With DFT (r2SCAN), we obtain for the negative Frank partial dislocation in GaP (F-43m) (b = 1/3⟨111⟩, ξ = ⟨110⟩, SF plane (111), best core geometry from the search, dipole configuration under periodic boundary conditions, core spacing 17 Å) (remark: not checked against measurements) a minimum Ga-P bond length in the P core of 2.28 Å, a d_max(Ga–P) at the P core of 2.52 Å, a shortest P-P bond length at the P core of 2.21 Å and a longest P–P bond length in the P dislocation core of 2.28 Å.